Within rev-vdW-DF2, CH₃CH₂I* dissociation to CH₂CH₂I* and H* on the Ir(111) surface with 1.9 preadsorbed EtCp ligands per nm² (1.61 nm² cell) (remark: this method missed its lab check on clean surfaces' barriers; the clean surface's cell may differ in width; further bonds break past the saddle) is found to have a ΔΔE_TS (covered − clean, each vs. gas phase) of 0.32 eV.
hydroxylated rutile SnO₂(110) with 4.7 terminal and 4.7 bridging OH per nm², 9.3 OH per nm² of which were then replaced by Br (1.29 nm² cell) was studied in RPBE//r²SCAN+rVV10 (remark: sensitive to the slab's thickness), where its vacuum-level shift ΔE_vac from the unmodified surface, with the slab-interior potential as reference equals 0.29 eV.
An O atom (of a hydroxyl; neighbours Zn at 1.98 Å (which has 4 O), In at 2.17 Å (6 O), Zn at 2.19 Å (5 O); H at 1.013 Å; 1.01 Å from the defect) at interstitial H (charge +1; as a hydroxyl; nearest metals Zn at 2.4 Å, Zn at 2.5 Å, In at 2.5 Å, Ga at 2.7 Å and In at 2.7 Å) in amorphous oxide with a metal composition of In:Ga:Zn = 2:1:3 was studied in LAK on r²SCAN geometries (remark: such values missed their lab check; a learned potential made the glass; includes a lasting rearrangement of the glass), where its ¹⁷O QCC (C_Q) equals 4.62 MHz and its electric-field-gradient (EFG) asymmetry η equals 0.22.
Ni(iPr-dad)2 adsorbed on Ni/Si-terminated NiSi(111) precovered with 3.9 I per nm² (1.54 nm² cell, iPr-dad: 1,4-diisopropyl-1,4-diazabutadiene) was studied in rev-vdW-DF2, where its q_ads (Bader) equals 0.33 e, its adsorbate-induced work function change equals -1.13 eV and its top harmonic vibrational frequency of the adsorbed species equals 3098 cm-1.
Within ωB97X-D3(BJ), the gas-phase reaction MoH2Cp2 + Si(OCH3)(OSiH3)3 → MoH(OSi(OSiH3)3)Cp2 + CH4 (second reactant: a molecular model of a methoxy group; surface modeled: silica) is found to have a relative entropy ΔS of the singlet TS in step 2 of 2 at 298 K and 1 bar (separated reactants as zero) of -200.7 J/(mol K) and a zero-point energy contribution to the transition-state enthalpy relative to the separated reactants (singlet pathway, step 2 of 2) of 3.2 kJ mol⁻¹.
An O atom (bonded to 1 In and 3 Zn; 3.34 Å from the defect) at an O vacancy holding one H (charge +1; as H on metal; the missing O was bonded to 2 In and 2 Zn; nearest metals Zn at 1.9 Å, Zn at 2.2 Å, In at 2.4 Å, In at 2.4 Å and Zn at 3.1 Å) in amorphous In-Zn oxide (In:Zn = 1:3) was studied in LAK on r²SCAN geometries (remark: such values missed their lab check; a learned potential made the glass), where its ¹⁷O QCC (C_Q) equals -2.49 MHz.
Within ωB97M-V/C-PCM//B3LYP-D4, the aqueous-phase scission of the Si-O linkage by H₃PO₄ with H₃O⁺ in the Si(OSiH₃)₂(CH₃)-OSiH₃ cluster representing a low-κ organosilicate dielectric (3 further explicit waters, etchant at 1 mol/L, its parts already together, direct path with no adduct) (remark: this method missed its lab check) is found to have an activation free energy at 25 °C (largest rise from the reactants or any earlier minimum) of 90.4 kJ mol⁻¹ and a log10 of the Eyring rate constant per bond (s⁻¹) at 25 °C and 1 M preassociated etchant of -3.0.
Within rev-vdW-DF2, the band of the Mo-Cl stretch of Cl bonded to Mo (mixed with the In-O stretch of OH bonded to Ga and In; one mode per cell) at the reacting site before the step O-MoO2Cl* + H2O → O-MoO2(OH)* + HCl (earlier: MoO2Cl2 binds at O-H and loses Cl as HCl) on a-InGaZnO₄ (6.9 OH/nm²) (1.2 nm² cell) (remark: not checked against measurements; one small patch, and a learned potential made the glass; less sure, as it couples to atoms that were held) is found to have an infrared intensity per cell for polarization perpendicular to the surface of 2.4 km/mol.